DFT results

Q: What does HSE06 (partly with r2SCAN force constants) + T-matrix and Boltzmann transport give for a Cr-on-Ga substitution (Cr_Ga) in indium gallium zinc oxide (R3m) (ordered structure, charge state +1, 2 unpaired electrons, free-carrier scattering neglected, defect concentration 1 × 10²⁰ cm⁻³) (remark: the same calculation in r2SCAN missed its lab check on dopants that give free carriers; the defect's scattering is probably a little low; leaves out scattering by the defect's spin or reorientation; the real, disordered material conducts heat much less well)?
A: The average rate of phonon scattering by defects at 0.5 THz from bond-stiffness changes alone is 0.0049 ns⁻¹, the average rate of phonon scattering by defects at 1 THz from bond-stiffness changes alone is 0.064 ns⁻¹, the average rate of phonon scattering by defects at 1.5 THz from bond-stiffness changes alone is 0.29 ns⁻¹, the average rate of phonon scattering by defects at 2 THz from bond-stiffness changes alone is 1.1 ns⁻¹, the average rate of phonon scattering by defects at 3 THz from bond-stiffness changes alone is 19 ns⁻¹ and the average rate of phonon scattering by defects at 4 THz from bond-stiffness changes alone is 15 ns⁻¹.

Task: estimate the r2SCAN result for Ti at an W site in a-WSi₂ (sample mean, one value per site) (remark: not checked against measurements; a learned potential made the glass).
Answer: E_f of the substitutional defect relative to bulk Ti and bulk W -1.03 eV